DFT results

δ-titanium(III) nitride, +1.6% axial strain along [001] at fixed cross-section / r2SCAN / density of electronic states g(E) within roughly 0.2 eV on either side of the Fermi level: 0.407 states/eV per atom / average v_F: 7.296 10⁵ m/s
trigonal PtSn₂S₆ [P3̄m1] / RPBE / conduction-band effective mass: 0.43 mₑ
trigonal ordered AlP₀.₅As₀.₅ [P3m1], biaxial ε_∥ = +1%, (0001) plane / GFN1-xTB (tight binding) (remark: without LO-TO splitting) / highest-frequency Γ mode without LO–TO splitting: 384 cm⁻¹
hexagonal ordered Hg₀.₅Zn₀.₅S [P6₃mc], uniaxial strain ε = +0.8% along [112̄0] / WC / total energy per atom referenced to zero strain: 0.193 meV atom⁻¹ / σ (uniaxial, tension positive): 0.347 GPa